Calculated properties

r²SCAN+rVV10 predicts that a neutral missing H atom (site 1 of 3) in CsB3H8 in Cmcm (72-atom cell) has a computed largest gap near E_F of 2.260 eV and a computed highest occupied to lowest unoccupied eigenvalue gap of 1.412 eV.

HSE12 predicts that the (110) facet of Ga3Co4Ge in P4/mmm (6.0 Å film) has a net spin moment of 0.83 μ_B/atom.

r2SCAN predicts that Al7Ni4CoPt2 in Pm has a DOS near E_F (about ±0.4 eV) of 0.389 states/eV per atom, a spin polarisation near the Fermi level of -7.98 %, a maximum site-projected spin moment of 1.027 μ_B and a ΔH_mix relative to Pt2Ni5Al7 (P2/m) and Pt2Co5Al7 (P2/m) of 3.944 meV per atom.

HSEsol predicts that the (11-20) facet of CrMoW2N4 in P-6m2 (4.2 Å film) (remark: doubtful: it includes the strain energy of another functional's geometry) has a surface formation energy of 2.63 J m-2.